Calculated properties

- hydroxylated (101) face of α-cristobalite SiO2 with 4.9 OH nm⁻² present as single silanols, band of the O-H stretch of weakly hydrogen-bonded OH bonded to Si (the lower in wavenumber of 2 such; one mode per cell) at the reacting site before the step O-HfCl3* + O → O-HfOCl2* + Cl (earlier: HfCl4 binds at O-H and loses Cl as HCl), in-plane cell area of 1.6 nm²: PBEsol average length of the bonds undergoing the stretching vibration 0.984 angstrom